Computed values

We ran PBEsol (partly with r2SCAN force constants) + T-matrix and Boltzmann transport on Br on O's site in ZnInGaO4 (R3m) (ordered model, (1 Ga + 3 Zn)-coordinated O site, charge +1, no free-carrier scattering, 1e20 defects/cm³, averaged over directions) (remark: the same calculation in r2SCAN missed its lab check on dopants that give free carriers; the real, disordered material conducts heat much less well) and found that its phonon thermal conductivity at 300 K with the defect's mass mismatch but unchanged force constants is 21.0 W/(m·K). We ran r2SCAN+rVV10 on one He atom on free-standing graphene with a divacancy whose 4 rim atoms each carry one H (in its physisorption well) and found that its total spin magnetic moment is 0.00 μ_B. We ran LAK on r2SCAN geometries on α-Ga2O3 (R-3c) with W on 6.25% of the Ga sites (2.6×10²¹ cm⁻³) (periodic array of neutral dopants, at the undoped r2SCAN lattice, no spin-orbit coupling) (remark: not checked against measurements) and found that its impurity potential seen by electrons 1.91 eV from E_C at a crystal momentum transfer of 0.86 Å⁻¹ (rms matrix element × V_cell) is 12 eV Å³. When the reaction W((CH3)3CN)2(N(CH3)2)2* → W((CH3)3CN)2(N(CH3)2)* + N(CH3)2* on Si-terminated tetragonal WSi2(112) is calculated with optB88-vdW//rev-vdW-DF2 (remark: this method puts whole depositions too far uphill), the energy change of the surface reaction, each species adsorbed on its own is -1.04 eV. We ran r2SCAN + T-matrix on the P(O) defect in alpha-aluminum oxide (charge -1) (remark: not checked against measurements; the defect's scattering is probably a little low; a charged defect's resonance can depend on the cell's size) and found that its minimum resonant phonon-scattering frequency, sharp or broad, from the phase shifts δ(ω) is 4.9 THz. When PtAl2 (Fm-3m) (fluorite-type structure, in biaxial tension in (100), equal strains in the plane, free along its normal) is calculated with DFT-r2SCAN (remark: past the first instability in r2SCAN), the lowest normal-mode frequency of a small supercell at biaxial strain ε = 12% (centre-of-mass translations omitted, negative for an unstable mode) is 1.43 THz, the lowest normal-mode frequency of a small supercell at biaxial strain ε = 14% (centre-of-mass translations omitted, negative for an unstable mode) is 1.39 THz, the lowest normal-mode frequency of a small supercell at biaxial strain ε = 16% (centre-of-mass translations omitted, negative for an unstable mode) is -2.23 THz, the lowest normal-mode frequency of a small supercell at biaxial strain ε = 18% (centre-of-mass translations omitted, negative for an unstable mode) is -3.45 THz and the lowest normal-mode frequency of a small supercell at biaxial strain ε = 20% (centre-of-mass translations omitted, negative for an unstable mode) is -4.34 THz. We ran HSE06-D3(BJ)//r2SCAN+rVV10 on the etch step (*O)2SiF2 + Cl(g) → (*O)SiClF2 + *O• (Cl• breaking the Si-O back bond, from the Si side) on amorphous SiO2 with 4.1 F per nm² (at a site where one Si atom starts bonded to F at 1.56, F at 1.58, O at 1.60, O at 1.61 Å, 1.45 nm² cell) (remark: this method missed its lab check on barriers; a lower path may exist; one patch of a glass that a learned potential made; one site of one small amorphous model; semilocal DFT tends to lower or remove radicals' barriers; the surface is metastable, as it has a lower form; without the halogen atom's spin-orbit coupling) and found that its saddle-point energy relative to the separated reactants is 1.63 eV. We ran r2SCAN ΔSCF on r2SCAN+rVV10 geometries on an O atom (bonded to 2 H, and to Ga of the surface) of intact adsorbed H2O on pristine GaAs (110) facet (coverage 0.74 per nm²) (remark: its lab check passed, but had no case like this) and found that its O 1s core ionization energy (relative to the vacuum level of the surface with no adsorbate, calibrated using one experimental peak) is 538.59 eV. When an O atom (bonded to 4 In at 2.09 to 2.31 Å) in a-InGaZnO (In:Ga:Zn = 3:1:1) (defect-free, quenched sample 7) is calculated with r2SCAN with semicore states (remark: such values missed their lab check; a learned potential made the glass), the ¹⁷O quadrupole coupling constant (C_Q) is -1.81 MHz. We ran DFT-HSE06 on interstitial H near the interface of HfO2 on In-terminated InP(001) (4.3 Å into the amorphous HfO2 from interface 1, the upper cation-terminated (001) face of InP against HfO2, bonded to 1 O at charge +1, bonded to 3 Hf at charge -1) (remark: one site in one model; one charge is only metastable; includes a wider rearrangement of the stack; its depth differs with its charge; this method missed its lab check; includes rebonding) and found that its ΔQ between the relaxed geometries of charge states +1 and -1 is 19.4 amu^½ Å. We ran r2SCAN-D4/SMD//B3LYP-D4 on the Si(NHSiH₃)(NH₂)₂-NH₂ + 2 HF reaction in water (Si–N cleavage, silicon nitride cluster model) (3 further explicit waters, etchant at 1 mol/L, its parts already together, associative path) (remark: this method missed its lab check) and found that its product-complex free energy at 25 °C, referenced to the free reactants is -136.1 kJ/mol. When an O atom (bonded to 1 In, 1 Ga and 1 Zn; 3.89 Å from the defect) at an O vacancy holding one H (charge -1; as H on metal; the missing O was bonded to 1 In, 1 Ga and 2 Zn; nearest metals Zn at 1.9 Å, Zn at 2.0 Å, Ga at 2.2 Å, In at 2.2 Å and Ga at 3.4 Å) in a-InGaZnO (In:Ga:Zn = 1:4:1) is calculated with DFT-r2SCAN (remark: such values missed their lab check; a learned potential made the glass; metals trap two of the electrons, and in HSE06 such forms are almost never as stable as charge +1; includes a lasting rearrangement of the glass), the ¹⁷O quadrupole coupling constant (C_Q) is 5.63 MHz and the quadrupole asymmetry parameter η is 0.41. We ran r2SCAN+rVV10//rev-vdW-DF2 on solid Fe(C12H12) (C12H12 has SMILES c1c[cH-]c(CCc2ccc[cH-]2)c1) (molecular crystal, space group Pbca, 8 formula units per primitive cell) (remark: the same calculation in rev-vdW-DF2 missed its lab check on differences between like compounds) and found that its ΔE_sub (static, no vibrations) is 98.1 kJ/mol and its heat of sublimation at 298 K (approximated as static energy − 2RT) is 93.2 kJ/mol. When the gas-phase proton-transfer reaction GeCl(NH₂)₃ + NH₃ → Ge(NH₂)₄ + HCl is calculated with PBE0-D3(BJ)//ωB97X-D3(BJ), the ΔH of reaction at 298 K is 66.8 kJ/mol. We ran LAK on r2SCAN geometries on a Zn atom (bonded to 4 O at 1.88 to 2.03 Å) in a-InGaZnO (In:Ga:Zn = 2:1:3) (defect-free, quenched sample 5) (remark: such values missed their lab check; a learned potential made the glass) and found that its electric quadrupole interaction constant C_Q(⁶⁷Zn) is 32.1 MHz. When heavily silicon-doped AlP (F-43m, 1.5×10²¹ dopant atoms/cm³ on 6.25% of the aluminum sites) (periodic array of neutral dopants, at the undoped r2SCAN lattice, no spin-orbit coupling) is calculated with HSE06 on r2SCAN geometries (remark: not checked against measurements), the Fermi level position above the conduction band edge of the undoped host in the rigid-band approximation (RBA) at the same electron count is 0.534 eV and the rigid-band DOS at E_F of the host at the same n-type carrier concentration is 5.2e+21 per eV per cm³. When the reaction Al* + 3 F* + 2 SiI4(g) → Al vacancy + AlFI2(g) + 2 SiFI3(g) at a top Al atom (originally bonded to 5 F) on α-AlF₃(112̄0) surface (1.39 nm² cell) is calculated with HSE06-D3(BJ)//r2SCAN+rVV10 (remark: r2SCAN+rVV10 missed its lab check on which materials etch), the ΔE_overall per atom removed is 3.57 eV. When a surface F atom (bonded to Hf, and to Zr of the adsorbate; 0.8 Å below the adsorbate-free surface's top heavy atom; one of 2 alike) beside intact adsorbed ZrCl4 on amorphous HfO2 with 6.7 F per nm² (coverage 0.84 per nm²) is calculated with HSE06 ΔSCF on r2SCAN+rVV10 geometries (remark: its lab check passed, but had no case like this; one small patch, and a learned potential made the glass; the surface is metastable, as it has a lower form; a bond of the surface opens), the F 1s core ionization energy (relative to the vacuum level of the surface with no adsorbate, calibrated using one experimental peak) is 691.34 eV. We ran PW6B95-D3(BJ)//ωB97X-D3(BJ) on the gas-phase proton-transfer reaction In(CH₃O)₂Cl + CH₃OH → In(CH₃O)₃ + HCl and found that its ΔH of reaction at 298 K is 95.9 kJ/mol. When an O atom (bonded to 3 In and 1 Ga; 2.38 Å from the defect) at interstitial H (charge -1; as a hydroxyl; nearest metals In at 2.5 Å, In at 2.6 Å, In at 2.7 Å, In at 2.7 Å and In at 3.0 Å) in a-InGaZnO (In:Ga:Zn = 10:1:1) is calculated with HSE06 on r2SCAN geometries (remark: such values missed their lab check; a learned potential made the glass; it may ionize in a larger cell; metals trap two of the electrons, and in HSE06 such forms are almost never as stable as charge +1; includes a lasting rearrangement of the glass), the ¹⁷O quadrupole coupling constant (C_Q) is -2.66 MHz. When one Br atom on free-standing graphene with a single C vacancy whose 3 rim atoms are replaced by N is calculated with RPBE-D3(0) on r2SCAN+rVV10 geometries (remark: barely checked against measurements), the E(host) + E(free atom) − E(host + atom) at the lowest-energy site is 0.97 eV, the energy relative to ½ Br₂, at its deepest site is 0.15 eV and the ΔE vs a pristine-sheet adatom (deepest site) is -0.17 eV. We ran r2SCAN-D4/SMD//B3LYP-D4 on the aqueous cleavage of the Si-As bond of SiF3-AsH2 (a cluster model of arsenic-doped silicon) by HF (3 further explicit waters, etchant at 1 mol/L, associative path) (remark: this method missed its lab check; in ωB97M-V/SMD it lies below a neighboring minimum, so is no barrier from that side) and found that its Gibbs free energy of the first transition state (Si-F bond formation and H transfer) relative to the separated reactants at 25 °C is 30.8 kJ/mol. We ran HISS on N-on-O substitutional defect near the amorphous HfO₂/amorphous In₃GaZn₂O₈ heterointerface (2.6 Å into the amorphous In3GaZn2O8 from interface 1) (remark: one site in one model; shallow levels aren't counted; includes a wider rearrangement of the stack; a more oxidized form may be more stable; its depth differs with its charge) and found that its thermodynamically stable charge state with E_F at the valence band maximum of amorphous In₃GaZn₂O₈ is 5 e and its stable charge state at the CBM of amorphous In₃GaZn₂O₈ is -1 e. We ran HISS on a Zn(Si)-Sb(Si) pair in diamond cubic silicon (net spin 1 μB at charge 0 and 0 μB at charge -1) (remark: such barriers missed their lab check, and real ones can be far lower) and found that its Marcus barrier height for electron trapping at the defect with charge 0 is 0.89 eV and its hole capture barrier from Marcus theory (initial charge state -1) is 0.10 eV.